Computed values

Nb2TiVS6O2 in C2/m by MS0 (remark: doubtful: it includes the strain energy of another functional's geometry) → ΔE_f -1.41 eV/atom
SnSi5N8 in Pm by MACE-MPA-0 (machine-learned potential) → ΔE_f -0.85 eV/atom
Hg3TeSe2 in Cmc21 by PET-OMAD-S (machine-learned potential) → ΔE_f -0.17 eV/atom
SrHfIr2Al in I-4m2 by GGA-PBEsol → ΔE_f -0.67 eV/atom